First-principles data

| Formula | Space group | Method | Result |
|---|---|---|---|
| Al2As2O7Ra | R32, No. 155 | r²SCAN | nearest-neighbour bond length d(Al–O) 1.69 Å; nearest-neighbour bond length d(As–O) 1.78 Å; nearest-neighbour bond length d(Ra–O) 2.91 Å |
| Ba2CaH6 | P-3m1, No. 164 | r2SCAN shifted to the HSE06 gap | long-wavelength index of refraction 1.99; electronic dielectric constant 3.96; optical constant n at 589 nm 2.08; optical birefringence (λ → ∞) 0.055; Δn(589 nm) 0.079; Vd 14 |
| AtBr3Ca2 | R-3m, No. 166 | r2SCAN+rVV10 | formation energy -2.1 eV per atom |
| CaLaNi2P2 | P-3m1, No. 164 | r²SCAN | formation energy -1.2 eV per atom |
| Hg2PuRb2Te4 | C2/m, No. 12 | r2SCAN+rVV10 | magnetic moment 0.6 Bohr magnetons per atom |
| Nb2NiB3 | Fmmm | r²SCAN | plasma energy ħω_p 3.06 eV; RMS Fermi velocity 4.58 ×10⁵ m/s; ρλ 25.1 ×10⁻¹⁶ Ω m²; smallest principal plasma frequency 2.80 eV; largest principal plasma frequency 3.39 eV; ρ0λ along the best axis 21.2 ×10⁻¹⁶ Ω m² |
| K2CePuS4 | P2/m | r2SCAN+rVV10 | energy above the convex hull 0.0 meV per atom; energy of cohesion 4.83 eV per atom; D_calc 4.47 g/cm^3 |
| Br2Cl2ORbTa | C2, No. 5 | r2SCAN+rVV10 | mean atomic volume 27 Å³/atom |
| C15H7FO2 | P-1 | r²SCAN | electronic band gap at the r2SCAN level without SOC 2.14 eV |
| Co5LaP2 | Immm, No. 71 | r²SCAN | mean atomic volume 13 Å³/atom |
| ditungsten boride (W2B) | I4/mcm, No. 140 | r²SCAN | interband imaginary permittivity ε″ at 0.5 eV 55; interband imaginary permittivity ε″ at 0.75 eV 27; interband imaginary permittivity ε″ at 1 eV 17; interband imaginary permittivity ε″ at 1.25 eV 19; interband imaginary permittivity ε″ at 1.5 eV 21; interband imaginary permittivity ε″ at 2 eV 18 |
| AuCaGaLa | F-43m, No. 216 | r²SCAN | CIELAB lightness L* 83; CIE a* -2; CIELAB b* 1; CIELAB chroma C* 3 |
| F5O7V4 | P1, No. 1 | r2SCAN+U | electron eff. mass (10° off the (100) normal) 6.7 m₀; electron effective mass m* along a direction tilted 30° from the reciprocal axis b* 10 m₀; me* along [011] 29 m₀ |
| GaHfIr2 | I4/mmm, No. 139 | r²SCAN | real relative permittivity (n² − k²) at 633 nm 14; ε″(633 nm) 13 |
| Rb3V2F7 | I4/mmm | r2SCAN+U | mean local plus induced spin moment per V atom 3 μ_B |
| AlFe3Zr2 | P63/mmc, No. 194 | r²SCAN | elastic shear modulus 80.9 GPa; modulus of elasticity in tension 201 GPa; Poisson ratio (ν) 0.24; D_calc 6.83 g/cm^3; hydrostatic bulk modulus 129 GPa; elastic anisotropy (universal index) 0.25 |